Calculated properties

Formula, Symmetry, Functional, Calculated smallest direct gap [eV]
RbClF2, R-3m, DD-RSH-CAM, 9.572